DFT results

compound & space group & method & result \\
\hline
La-Ti-Al compound La$_{3}$TiAl$_{8}$ & No. 160 & r²SCAN & occupation n_5d per La atom 2.5; normalized first moment of the occupied La 5d projected density of states about E$_{F}$ -2.16 eV; occupation n_4f per La atom 0.2; normalized first moment of the occupied La 4f projected density of states about E$_{F}$ -1.41 eV; occupation n_3d per Ti atom 2.8; normalized first moment of the occupied Ti 3d projected density of states about E$_{F}$ -1.09 eV \\
Hf6CoSn2 & P-62m & r²SCAN & occupation n_5p per Sn atom 3.0; normalized first moment of the occupied Sn 5p projected density of states about E$_{F}$ -3.07 eV \\
cesium zinc gallium bromide (CsZnGaBr$_{4}$) & No. 11 & r²SCAN+rVV10 & occupation n_4p per Ga atom 0.9; occupation n_4p per Br atom 5.6; Br 4p-band center vs. VBM (occupied states) -2.14 eV \\
Ta$_{2}$Sb$_{5}$S$_{12}$ & No. 12 & r²SCAN+rVV10 & occupation n_5d per Ta atom 3.6; occupation n_5s per Sb atom 1.9; normalized first moment of the occupied Sb 5s projected density of states about E$_{F}$ -9.10 eV; occupation n_5p per Sb atom 2.3; occupation n_3p per S atom 4.6; normalized first moment of the occupied S 3p projected density of states about E$_{F}$ -3.67 eV \\